Simulation summary

[r2SCAN+rVV10] Ca3Pa2MgAs6 (C2/m, monoclinic): E_form = -1.28 eV atom⁻¹
[r2SCAN with spin–orbit coupling] Rb2ThI5Cl (I4mm, tetragonal): r²SCAN bandgap including SOC = 3.09 eV
[r2SCAN+rVV10] C8H18Si2 (P2_1/c, monoclinic): electron density-of-states effective mass = 2.7 m0, NC (300 K) = 1.1e+20 cm⁻³, energy separation between the two lowest conduction bands = 0.00 eV, hole effective mass mh* = 9.9 m0, effective hole mass for density of states calculations = 7.9 m0, effective DOS Nv (T = 300 K) = 5.6e+20 cm⁻³
[r2SCAN] CaNi2GeP (I4mm, tetragonal) (remark: metallic, and in good metals electrons carry most of the heat): ratio of bulk to shear moduli (K/G) = 1.78, speed of longitudinal sound waves = 5.76 km s⁻¹, speed of sound (transverse waves) = 3.26 km s⁻¹, average sound speed v_avg = 3.63 km s⁻¹, Debye temperature (ΘD) = 436 K, minimum lattice thermal conductivity = 1.1 W m-1 K-1
[r2SCAN] Mg2Ag5Ga5 (C2/m, monoclinic): Ag 4d partial density of states at the Fermi level per eV per Ag atom = 0.062, Ga 4s partial density of states at the Fermi level per eV per Ga atom = 0.12, Ga 4p partial density of states at the Fermi level per eV per Ga atom = 0.41
[r2SCAN] BiSc6Se2S3 (C2/m, monoclinic): first-neighbor distance r(Sc–S) = 2.55 Å, first-neighbor distance r(Sc–Se) = 2.78 Å, first-neighbor distance r(Bi–Sc) = 2.89 Å
[r2SCAN+rVV10 shifted to the HSE06 gap] C15H15ClCuN3 (Cmc21): static refractive index n(0) = 1.74, electronic part of the relative permittivity (εel) = 3.03, index of refraction at 589 nm = 1.81, optical anisotropy Δn in the long-wavelength limit = 0.045, birefringence at 589 nm = 0.022, reciprocal dispersive power = 12
[r2SCAN] YbPuRu2 (R-3m): imaginary part of the interband dielectric function at 0.5 eV = 51, imaginary part of the interband dielectric function at 0.75 eV = 39, imaginary part of the interband dielectric function at 1 eV = 39, imaginary part of the interband dielectric function at 1.25 eV = 34, imaginary part of the interband dielectric function at 1.5 eV = 26, imaginary part of the interband dielectric function at 2 eV = 21
[r2SCAN] SrThV2O8 (I-4m2): ∂Eg/∂p = 8.6 meV/GPa, computed change in band gap per unit volumetric strain = -0.99 eV, computed hydrostatic deformation potential of the lowest direct gap (dE/d ln V) = -0.99 eV, modulus of hydrostatic compression = 115 GPa
[r2SCAN] Mg4PtAg3 (P4/mmm, tetragonal): density of states at the Fermi level with spin-orbit coupling = 0.29 per eV per atom
[r2SCAN+rVV10] Na2Tl3AgBr6 (C2/m): average volume of sodium atoms by Bader partitioning = 9.6 Å³, average volume of thallium atoms by Bader partitioning = 31.6 Å³, average volume of silver atoms by Bader partitioning = 20.8 Å³, average volume of bromine atoms by Bader partitioning = 37.2 Å³
[r2SCAN+rVV10] BaAg3Sb2 (P-3m1, trigonal): CIELAB lightness = 68, redness (a*) = -3, color parameter b* = -2, chroma in the CIE L*a*b* colour space = 4
[r2SCAN] Bi2CuS3 (P-1, triclinic): r²SCAN bandgap excluding SOC = 0.34 eV
[r2SCAN] Sc4BCl6 (Pbam): E_form = -2.04 eV atom⁻¹
[r2SCAN] PtCu3 (Pm-3m, cubic): average Pt Bader charge = -0.69 e, average Cu Bader charge = 0.23 e
[r2SCAN+rVV10] Tl3PbIn3Br8 (R-3m, rhombohedral): number of 6s electrons per thallium atom in filled states = 2.0, thallium 6s band centre (filled states only, valence band top at zero) = -4.45 eV, number of 6p electrons per thallium atom in filled states = 0.8, number of 6s electrons per lead atom in filled states = 2.0, lead 6s band centre (filled states only, valence band top at zero) = -7.50 eV, number of 6p electrons per lead atom in filled states = 1.3